DFT results

compound	symmetry	system	method	atomic volume [Å^3/atom]
hexagonal Ti₂VB₆	P6/mmm	-	LDA	8.0
W5AlN6	P3m1	-	PET-OMat-S (machine-learned potential)	11.7
orthorhombic Ti₃InO	Cmmm	-	r²SCAN+D3(BJ)	14.9
wolframite-type ScNbO4	P2/c	-	SevenNet-l3i5+D3(BJ) (machine-learned potential)	11.9
tetragonal MoPt₄	I4/m	-	HSE03	15.0
Zr2NbIn	P4/mmm	-	GGA-PBEsol	20.6
monoclinic Cd₅PbSe₆	C2/m	-	PET-OMAD-S (machine-learned potential)	23.3
Cd2InN	R-3m	-	GGA-PBEsol	18.2
tetragonal ZnAl₂SnN₄	I-4	-	MACE-MPA-0 (machine-learned potential)	12.2
Zr2AlC	R-3m	-	HSE06	17.2
tetragonal BeZn₂CdTe₄	P-42m	-	HSE06	28.6
tetragonal SrPt₂B₂N	I4/mmm	at 5 GPa	PET-OMat-S (machine-learned potential)	13.0